{"compound": "monoclinic IrNiCl₆", "space_group": "C2", "system": "[100] axis strained uniaxially by -3%", "method": "PBE+D3(BJ)", "maximum distance from Cl to its first-shell neighbors [Å]": 2.350, "average transverse strain [%]": 0.749}
{"compound": "monoclinic BiCdO₂Cl", "space_group": "P2₁/m", "system": "[001] axis strained uniaxially by +0.5%", "method": "PBE+D3(BJ)", "maximum distance from Cl to its first-shell neighbors [Å]": 2.537, "average transverse strain [%]": -0.195}
{"compound": "orthorhombic GaCl₂", "space_group": "Pnna", "method": "PBEsol", "maximum distance from Cl to its first-shell neighbors [Å]": 2.192}
{"compound": "orthorhombic Tl₂ClI", "space_group": "Amm2", "method": "PBEsol", "maximum distance from Cl to its first-shell neighbors [Å]": 2.920}
{"compound": "monoclinic Ca₂Br₃Cl", "space_group": "Pm", "system": "[001] axis strained uniaxially by -1.2%", "method": "r²SCAN", "maximum distance from Cl to its first-shell neighbors [Å]": 2.765, "average transverse strain [%]": 0.504}
{"compound": "monoclinic MnCl₂", "space_group": "C2/m", "system": "under biaxial strain of -1% in the (001) plane", "method": "rev-vdW-DF2", "maximum distance from Cl to its first-shell neighbors [Å]": 2.521, "lattice strain perpendicular to the (001) planes [%]": 0.773}
{"compound": "orthorhombic AlCrO₂Cl₂", "space_group": "Pmm2", "method": "rev-vdW-DF2", "maximum distance from Cl to its first-shell neighbors [Å]": 2.314}
{"compound": "W2NCl8", "space_group": "P-1", "system": "+2% biaxial strain in the (001) plane", "method": "rev-vdW-DF2", "maximum distance from Cl to its first-shell neighbors [Å]": 2.634, "lattice strain perpendicular to the (001) planes [%]": -0.527}